A neutral In vacancy (6-fold site) in ordered Cd0.5Zn0.5In2O4 [C2/m] (28-site supercell, all Δμ = 0 relative to the elemental phases) was studied in PBEsol, where its ΔEf equals 8.25 eV. Within HSE03, the ordered AlP0.4Sb0.6 (11-20) surface [R3m] (8.3-Å-thick slab) is found to have an E_vac − E_VBM of 5.40 eV. Within PBEsol, a neutral Cu-on-Al antisite defect in CuAlGe [F-43m] (24-site supercell, all Δμ = 0 relative to the elemental phases) is found to have a ΔEf of 0.52 eV. the InGeBr3 (10-11) surface [R-3] (12.2-Å-thick slab) was studied in optB88-vdW (remark: doubtful: it includes the strain energy of another functional's geometry), where its surface energy equals 0.20 J m⁻². Within HSE06, a sheet of SiC [R3m] (1 layer) is found to have an E_vac − E_VBM of 5.50 eV. In the lab, SiC (cubic, F-43m) shows an ionisation energy of 7 eV (photoemission threshold). Within PBEsol+DMFT, Ni3Co [P63/mmc] is found to have a largest local d moment surviving at long times in the paramagnet of 1.266 μ_B, a largest unscreened (instantaneous) d-shell local moment of 1.748 μ_B and a mass enhancement factor of 2.567. Within PBEsol, SrMg6Zn4 [P-6m2] is found to have a volume per atom of 20.8 Å3/atom. S at the O position in SrScPO [Pmc21] (on 1 of 8 sublattice sites) was studied in r2SCAN, where its substitution energy E_sub equals 2.89 eV. the CoPtCu4 (10-10) surface [P-3m1] (6.7-Å-thick slab) was studied in r2SCAN, where its net spin moment equals 0.34 μB per atom. Mg3Pb5S8 [Amm2] was studied in r2SCAN, where its a equals 5.821 Å, its lattice parameter b equals 7.983 Å and its c equals 16.19 Å. Within LDA, O at the N position (next to 6 Hf) in ordered Hf0.5Zr0.25Ti0.25N [P3m1] (on 1 of 16 sublattice sites) is found to have an electronic density of states near the Fermi level (within about 0.4 eV) of 0.307 states/eV per atom. Pd3Ni7 [P-6m2] was studied in PBEsol, where its bulk modulus B equals 214 GPa. Within HISS+SOC, a thin film exposing the (010) face of CaInBr3 (thickness ≈ 14 Å, Li substituted for the outermost In) is found to have a computed lowest direct bandgap of 4.335 eV. Within r2SCAN, the (100) surface of ZrSnO4 [I-4m2] (9.9 Å film) is found to have a computed lowest direct bandgap of 3.080 eV. Al8N4AsP3 [Cm] was studied in HSE06, where its computed electronic band gap equals 0.75 eV. vanadium sesquisulfide [R-3c] was studied in HSE06, where its electronic density of states near the Fermi level (within about 0.2 eV) equals 0.206 states/eV per atom.